Simulation summary

We ran HSE06@PBE on Ba3SrTa2O9 (P-3m1, #164) (+1% biaxial strain in the (11-20) plane) and found that its calculated lowest direct bandgap is 5.279 eV.